DFT results

- In6Ga2As4Sb3P (space group No. 42): HSE06 hybrid DFT (remark: doubtful: it includes the strain energy of another functional's geometry) mixing energy relative to In3GaAs2Sb2 and In3GaAs2P2 in the Pmm2 structure 3.672 meV atom⁻¹